Calculated properties

formula  space group  system  functional  computed band-gap energy [eV]
CaAg₂Se₂  No. 164  cell parameters taken from SrAg₂Se₂  HSE06  1.40
ZrTaPt  No. 129  -  r2SCAN  0.00
Sr₃CaZn₂N₃Cl₃  No. 8  -  HSE06  2.80
In4SiGe3O14  R-3m  -  HSE06  3.14
ZnN₂F₂  No. 12  at 0.5 gigapascals  rVV10  4.53
VNi2Al3  P4/mmm  -  HSE03+SOC  0.00
V₆Mo₃MnCr₂  No. 65  -  LDA  0.00
BiCuSeTe  No. 166  -  sX-LDA  0.94